| Compound | System | Functional | Remark | Result |
|---|---|---|---|---|
| fluorinated m-HfO2(-111) with 18.3 F/nm² | reaction Hf(OH)3* + F* → Hf vacancy + HfF(OH)3(g) at a top Hf atom (originally bonded to 6 F; already out on the surface, 6.3 Å from its lattice site), in a rebuilt form of the surface, 1.31 nm² cell | RPBE//r2SCAN+rVV10 | not checked against measurements; includes a rearrangement of the surface; the surface has many rebuilt forms, and lower ones may exist; the surface is metastable, as it has a lower form | etch product desorption energy 0.66 eV |
| amorphous InGaZnO4 capped with amorphous Al2O3 | Al atom (bonded to 1 F at 1.76 Å and 4 O at 1.78 to 2.03 Å; bonded to the added F; 0.7 Å into the amorphous Al2O3 from the interface) at an O vacancy with added H and F (charge +2; 0.6 Å into the amorphous InGaZnO4 from the interface) in a stack | HSE06 ΔSCF | atoms' shifts narrowly missed their lab check; one small model of the interface; includes a wider rearrangement of the stack; an unsure alignment; the frozen core made Al's shifts 12% off in test molecules | Al 2p core-level shift with respect to the mean binding energy in the interior of a-Al2O3 without the defect 0.94 eV |
| thermal ALD of CuAl2 on Al-terminated θ-CuAl2(001) from Cu(hfac)2, then Al(C2H5)3 | doses: 10 Pa for 2 s then 100 Pa for 10 s, with 5 s purges, hfac: hexafluoroacetylacetonate | a mean-field microkinetic model on rev-vdW-DF2 (worse than guessing on published processes) | this model missed its lab check; the precursor already loosens a ligand as it lands; the model has no sink for the precursor's carbon, so any that stays limits growth; saturation is unsure, as dense layers rebuild the surface; no growth of CuAl2, with solid C favoured; that may be false, as this functional puts deposition too far uphill | net Al GPC at 200 °C 0.00 atoms/nm²; net Cu GPC at 200 °C 0.00 atoms/nm² |
| C diffusion along the coincidence interface of Ru(0001) with N-terminated TiN(111) | matched at 16:13 surface cells, rotated by 13.9°, TiN strained by 0.3% and 0.3% | DFT (r2SCAN) | this method missed its lab check; an idealized interface | total activation energy for diffusion along [2-1-10] 1.28 eV; total activation energy for diffusion along [01-10] 1.28 eV; change in diffusion activation energy from bulk to boundary (direction of lowest activation energy) -0.17 eV; minimum Qgb plus segregation energy, relative to lattice diffusion -0.50 eV |
| interfacial diffusion of F at the Rh(111)/β-Si3N4(0001) coincidence interface | matched at 25:3 surface cells, rotated by 30°, Si3N4 strained by 2% and 2% | DFT (r2SCAN) | this method missed its lab check; an idealized interface | vacancy-mediated migration barrier of substitutional F on Rh sites along [-101], as an F–vacancy pair 2.91 eV; vacancy-mediated migration barrier of substitutional F on Rh sites along [1-21], as an F–vacancy pair 2.91 eV |
| SiFI3 adsorbed on the (110) facet of Mo5Si3 with Si as the terminating layer | - | RPBE//rev-vdW-DF2 | the same calculation in rev-vdW-DF2 missed its lab check | ΔE_ads (negative for stable adsorption) 0.42 eV; formation energy referenced to gas-phase HF, SiH4, HI and H2 -2.39 eV |
| amorphous Al2O3 on amorphous In3GaZn2O8 | O atom (bonded to 3 Al at 1.82 to 1.87 Å; 2.0 Å from the defect's centre; 1.3 Å into the amorphous Al2O3 from the interface) at an O vacancy (charge +2; 0.6 Å into the amorphous In3GaZn2O8 from the interface) in a stack | PBEsol ΔSCF on HSE06 geometries | atoms' shifts narrowly missed their lab check; one small model of the interface; includes a wider rearrangement of the stack; atoms move off their sites | change in the same atom's O 1s binding energy on introducing the defect 2.29 eV; initial-state term of ΔEB(O 1s) relative to the same atom in the defect-free model 2.28 eV; final-state contribution to the O 1s core-level shift relative to the same atom without the defect 0.01 eV |
| zinc-blende gallium monoarsenide | C_As–Ga_As, in its lowest form at each charge | DD-r2SCAN | the spin is unsure | V_rel (q = 0) -18.1 Å³; biaxial strain coefficient of the defect formation energy ((001) plane, tensile positive), lowest value over all orientations, charge state 0 73 meV/%; upper bound over defect orientations of the formation energy change per unit tensile biaxial strain in the (001) plane, defect charge 0 130 meV/%; minimum ∂E_form/∂ε over orientations, uniaxial tension along [110] with lateral relaxation, charge state 0 3 meV/%; dE_f/dε for uniaxial stress ∥ [110] (ε > 0 in tension, q = 0, max. over orientations) 85 meV/% |
| a-InGaO (In:Ga = 3:1) | O atom (bonded to 3 In and 1 Ga at 2.12 to 2.21 Å), defect-free, quenched sample 6 | LAK on r2SCAN geometries | such values missed their lab check; a learned potential made the glass | C_Q(¹⁷O) -3.27 MHz |
| (OH + H)/AlN(10-10) (one Al-OH bond per top Al, one N-H bond per top N) | F atom (bonded to W; one of 5 alike) of intact adsorbed WF6, coverage 1.08 per nm² | PBEsol ΔSCF on r2SCAN+rVV10 geometries | its lab check passed, but had no case like this; the surface is metastable, as it has a lower form; partly dissociated, with a bond stretched by over 18%; at best metastable, as a reacted form is lower; a bond of the surface opens | BE(F 1s) relative to E_vac of the surface prior to adsorption (single-line experimental calibration) 690.29 eV |
| amorphous HfO2 with 6.7 OH per nm² | band of the symmetric C-H stretch of CH3 bonded to Si (3 modes per cell) at the reacting site after the step O-H* + SiMe3(NMe2) → O-SiMe3* + HNMe2, 1.2 nm² cell | DFT-PBEsol | not checked against measurements; one small patch, and a learned potential made the glass; the product may have lower forms | IR intensity per cell with the field normal to the surface 3.3 km/mol |
| 4H-carborundum | Si_C–H_i, on the hexagonal site of C, net spin 1 μB at charge 0 and 0 μB at charge -1, in a metastable form at charge -1 | DFT (r2SCAN) | one charge is never the lowest (negative U) | ΔQ (0/-1) 1.19 amu^½ Å; maximum atomic displacement between charge states 0 and -1 0.48 Å |